{"compound": "(111) face of bare platinum", "system": "ordered monolayer of the phosphonic acid C6H7O3P (R-PO(OH)2 → RPO3H* + ½ H2, R = phenyl), coverage 3.75 molecules nm⁻², 1 per surface cell", "method": "BEEF-vdW on rev-vdW-DF2 geometries", "remark": "not checked against measurements", "per-molecule reaction energy ΔE_r (from the uncoated surface and gaseous reactant, ΔE_r < 0 favorable) [eV]": -0.68, "work function Φ of the uncoated substrate [eV]": 5.92}
{"compound": "(111) face of bare aluminum", "system": "ordered monolayer of the thiol C6H5F9S (R-SH → RS* + ½ H2, R = 1H,1H,2H,2H-perfluorohexyl), coverage 2.42 molecules nm⁻², 1 per surface cell", "method": "r2SCAN+rVV10 on rev-vdW-DF2 geometries", "remark": "not checked against measurements; a thicker slab binds a little more weakly", "per-molecule reaction energy ΔE_r (from the uncoated surface and gaseous reactant, ΔE_r < 0 favorable) [eV]": -1.54}
{"compound": "(100) face of bare copper", "system": "ordered monolayer of the alkyne C12H5F17 (R-C≡CH → RCC* + ½ H2, R = 1H,1H,2H,2H-perfluorodecyl), coverage 2.25 molecules nm⁻², 1 per surface cell", "method": "r2SCAN+rVV10 on rev-vdW-DF2 geometries", "remark": "not checked against measurements", "per-molecule reaction energy ΔE_r (from the uncoated surface and gaseous reactant, ΔE_r < 0 favorable) [eV]": -2.23, "work function Φ of the uncoated substrate [eV]": 4.65}
{"compound": "hydroxylated wurtzite ZnO(0001), with 5.6 bridging OH per nm²", "system": "ordered monolayer of the silanetriol C18H40O3Si (O-H* + R-Si(OH)3 → O-Si(OH)2R* + H2O, R = octadecyl), coverage 3.7 molecules nm⁻², 2 per surface cell", "method": "BEEF-vdW on rev-vdW-DF2 geometries", "remark": "not checked against measurements; the polar slab has an unscreened field; the silanes aren't cross-linked; protons moved, so the layer isn't quite the equation's product; includes a rearrangement of the surface", "per-molecule reaction energy ΔE_r (from the uncoated surface and gaseous reactant, ΔE_r < 0 favorable) [eV]": -2.26}
{"compound": "bare Ag(111)", "system": "ordered monolayer of the carboxylic acid C13H23F3O2 (R-COOH → RCOO* + ½ H2, R = 12,12,12-trifluorododecyl), 3.47 molecules per nm², 1 per cell", "method": "rev-vdW-DF2", "remark": "not checked against measurements", "per-molecule reaction energy ΔE_r (from the uncoated surface and gaseous reactant, ΔE_r < 0 favorable) [eV]": -1.21, "ΔE_rxn per unit area (vs uncoated surface + gas, negative if exothermic) [eV/nm²]": -4.2, "work function Φ of the uncoated substrate [eV]": 4.81}
{"compound": "bare Ni(111)", "system": "ordered monolayer of the carboxylic acid C7H5F9O2 (R-COOH → RCOO* + ½ H2, R = 1H,1H,2H,2H-perfluorohexyl), 2.4 molecules per nm², 1 per cell", "method": "rev-vdW-DF2", "remark": "not checked against measurements", "per-molecule reaction energy ΔE_r (from the uncoated surface and gaseous reactant, ΔE_r < 0 favorable) [eV]": -1.26, "ΔE_rxn per unit area (vs uncoated surface + gas, negative if exothermic) [eV/nm²]": -3.0, "work function Φ of the uncoated substrate [eV]": 5.36}
{"compound": "bare tetragonal SrTiO3(001), TiO2-ended", "system": "ordered monolayer of the amine C10H6F17N (R-NH2 → RNH2*, R = 1H,1H,2H,2H-perfluorodecyl), 3.3 molecules per nm², 1 per cell", "method": "rev-vdW-DF2", "remark": "not checked against measurements", "per-molecule reaction energy ΔE_r (from the uncoated surface and gaseous reactant, ΔE_r < 0 favorable) [eV]": -1.77, "ΔE_rxn per unit area (vs uncoated surface + gas, negative if exothermic) [eV/nm²]": -5.8}
{"compound": "uncoated θ-TaN(0001) whose outermost layer is Ta", "system": "ordered monolayer of the amine C6H7N (R-NH2 → RNH2*, R = phenyl), coverage 3.84 molecules nm⁻², 2 per surface cell", "method": "rev-vdW-DF2", "remark": "not checked against measurements; the uncoated surface has a lower, rebuilt form; a ring has leant over, and binds through its carbons", "per-molecule reaction energy ΔE_r (from the uncoated surface and gaseous reactant, ΔE_r < 0 favorable) [eV]": -2.34, "ΔE_rxn per unit area (vs uncoated surface + gas, negative if exothermic) [eV/nm²]": -9.0}
{"compound": "bare (110)-oriented RuO2 surface", "system": "ordered monolayer of the alcohol C12H26O (R-OH → RO* + H*, R = dodecyl, H* on a surface anion), coverage 3.4 molecules nm⁻², 2 per surface cell", "method": "BEEF-vdW on rev-vdW-DF2 geometries", "remark": "not checked against measurements; r2SCAN+rVV10's magnetism here may be an artefact; without spin, though the layer may be magnetic", "per-molecule reaction energy ΔE_r (from the uncoated surface and gaseous reactant, ΔE_r < 0 favorable) [eV]": -1.97}
{"compound": "uncoated rutile-phase TiO2(110)", "system": "ordered monolayer of the thiol C2H6S (R-SH → RS* + H*, R = ethyl, H* on a surface anion), coverage 2.61 molecules nm⁻², 1 per surface cell", "method": "optB88-vdW on rev-vdW-DF2 geometries", "remark": "not checked against measurements; sensitive to the slab's thickness; protons moved, so the layer isn't quite the equation's product", "per-molecule reaction energy ΔE_r (from the uncoated surface and gaseous reactant, ΔE_r < 0 favorable) [eV]": -1.19}
{"compound": "bare (100)-oriented MgO surface", "system": "ordered monolayer of the amine C10H6F17N (R-NH2 → RNH2*, R = 1H,1H,2H,2H-perfluorodecyl), coverage 3.25 molecules nm⁻², 2 per surface cell", "method": "BEEF-vdW on rev-vdW-DF2 geometries", "remark": "not checked against measurements", "per-molecule reaction energy ΔE_r (from the uncoated surface and gaseous reactant, ΔE_r < 0 favorable) [eV]": -1.34}
{"compound": "(0001) face of bare cobalt", "system": "ordered monolayer of the sulfonic acid C10H5F17O3S (R-SO3H → RSO3* + ½ H2, R = 1H,1H,2H,2H-perfluorodecyl), coverage 3.17 molecules nm⁻², 1 per surface cell", "method": "BEEF-vdW on rev-vdW-DF2 geometries", "remark": "not checked against measurements", "per-molecule reaction energy ΔE_r (from the uncoated surface and gaseous reactant, ΔE_r < 0 favorable) [eV]": -1.78, "work function Φ of the uncoated substrate [eV]": 5.14}
{"compound": "bare (110)-oriented RuAl surface", "system": "ordered monolayer of the alkyne C6H10 (R-C≡CH → RCC* + ½ H2, R = butyl), coverage 3.99 molecules nm⁻², 1 per surface cell", "method": "BEEF-vdW on rev-vdW-DF2 geometries", "remark": "not checked against measurements; r2SCAN+rVV10's magnetism here may be an artefact", "per-molecule reaction energy ΔE_r (from the uncoated surface and gaseous reactant, ΔE_r < 0 favorable) [eV]": -2.02, "work function Φ of the uncoated substrate [eV]": 4.91}
{"compound": "bare (10-10)-oriented GaN surface", "system": "ordered monolayer of the sulfonic acid C6H6O3S (R-SO3H → RSO3* + H*, R = phenyl, H* on a surface anion), coverage 3.04 molecules nm⁻², 1 per surface cell", "method": "r2SCAN+rVV10 on rev-vdW-DF2 geometries", "remark": "not checked against measurements", "per-molecule reaction energy ΔE_r (from the uncoated surface and gaseous reactant, ΔE_r < 0 favorable) [eV]": -4.38}
{"compound": "uncoated beta-Ga2O3(010)", "system": "ordered monolayer of the sulfonic acid C6H6O3S (R-SO3H → RSO3* + H*, R = phenyl, H* on a surface anion), coverage 2.91 molecules nm⁻², 2 per surface cell", "method": "optB88-vdW on rev-vdW-DF2 geometries", "remark": "not checked against measurements; the uncoated surface has a lower, rebuilt form", "per-molecule reaction energy ΔE_r (from the uncoated surface and gaseous reactant, ΔE_r < 0 favorable) [eV]": -3.37}
{"compound": "bare Ir(111)", "system": "ordered monolayer of the amine C8H19N (R-NH2 → RNH2*, R = octyl), 4.49 molecules per nm², 2 per cell", "method": "optB88-vdW on rev-vdW-DF2 geometries", "remark": "not checked against measurements; a thicker slab probably binds a little more strongly", "per-molecule reaction energy ΔE_r (from the uncoated surface and gaseous reactant, ΔE_r < 0 favorable) [eV]": -1.85}
{"compound": "bare (10-10)-oriented AlN surface", "system": "ordered monolayer of the thiol C6HF5S (R-SH → RS* + H*, R = pentafluorophenyl, H* on a surface anion), coverage 3.24 molecules nm⁻², 2 per surface cell", "method": "BEEF-vdW on rev-vdW-DF2 geometries", "remark": "not checked against measurements", "per-molecule reaction energy ΔE_r (from the uncoated surface and gaseous reactant, ΔE_r < 0 favorable) [eV]": -3.16}
{"compound": "(110) face of bare tantalum", "system": "ordered monolayer of the phosphonic acid C11H25O3P (R-PO(OH)2 → RPO3H* + ½ H2, R = undecyl), coverage 3.72 molecules nm⁻², 2 per surface cell", "method": "optB88-vdW on rev-vdW-DF2 geometries", "remark": "not checked against measurements", "per-molecule reaction energy ΔE_r (from the uncoated surface and gaseous reactant, ΔE_r < 0 favorable) [eV]": -4.43}
{"compound": "bare Pd(111)", "system": "ordered monolayer of the amine C8H19N (R-NH2 → RNH2*, R = octyl), 5.09 molecules per nm², 1 per cell", "method": "optB88-vdW on rev-vdW-DF2 geometries", "remark": "not checked against measurements; r2SCAN+rVV10's magnetism here may be an artefact", "per-molecule reaction energy ΔE_r (from the uncoated surface and gaseous reactant, ΔE_r < 0 favorable) [eV]": -1.66}
{"compound": "ZrO2(-111) (monoclinic), hydroxylated, 4.5 bridging OH·nm⁻²", "system": "ordered monolayer of the silanetriol C8H20O3Si (O-H* + R-Si(OH)3 → O-Si(OH)2R* + H2O, R = octyl), coverage 4.51 molecules nm⁻², 2 per surface cell", "method": "rev-vdW-DF2", "remark": "not checked against measurements; the silanes aren't cross-linked; includes a rearrangement of the surface", "per-molecule reaction energy ΔE_r (from the uncoated surface and gaseous reactant, ΔE_r < 0 favorable) [eV]": -1.60, "ΔE_rxn per unit area (vs uncoated surface + gas, negative if exothermic) [eV/nm²]": -7.2}
{"compound": "bare NiAl(110)", "system": "ordered monolayer of the carboxylic acid C13H26O2 (R-COOH → RCOO* + ½ H2, R = dodecyl), 4.33 molecules per nm², 1 per cell", "method": "r2SCAN+rVV10 on rev-vdW-DF2 geometries", "remark": "not checked against measurements", "per-molecule reaction energy ΔE_r (from the uncoated surface and gaseous reactant, ΔE_r < 0 favorable) [eV]": -2.45, "work function Φ of the uncoated substrate [eV]": 4.90}
{"compound": "(0001) face of bare ruthenium", "system": "ordered monolayer of the thiol C6HF5S (R-SH → RS* + ½ H2, R = pentafluorophenyl), coverage 2.65 molecules nm⁻², 1 per surface cell", "method": "BEEF-vdW on rev-vdW-DF2 geometries", "remark": "not checked against measurements; a ring has leant over, and binds through its carbons", "per-molecule reaction energy ΔE_r (from the uncoated surface and gaseous reactant, ΔE_r < 0 favorable) [eV]": -1.69}
{"compound": "bare (100)-oriented ZrN surface", "system": "ordered monolayer of the phosphonic acid C18H39O3P (R-PO(OH)2 → RPO3H* + ½ H2, R = octadecyl), coverage 4.77 molecules nm⁻², 1 per surface cell", "method": "r2SCAN+rVV10 on rev-vdW-DF2 geometries", "remark": "not checked against measurements", "per-molecule reaction energy ΔE_r (from the uncoated surface and gaseous reactant, ΔE_r < 0 favorable) [eV]": -5.57, "work function Φ of the uncoated substrate [eV]": 2.29}
{"compound": "(111) face of bare gold", "system": "ordered monolayer of the carboxylic acid C7HF5O2 (R-COOH → RCOO* + ½ H2, R = pentafluorophenyl), coverage 2.75 molecules nm⁻², 1 per surface cell", "method": "BEEF-vdW on rev-vdW-DF2 geometries", "remark": "not checked against measurements; without the herringbone reconstruction", "per-molecule reaction energy ΔE_r (from the uncoated surface and gaseous reactant, ΔE_r < 0 favorable) [eV]": 0.28, "work function Φ of the uncoated substrate [eV]": 5.37}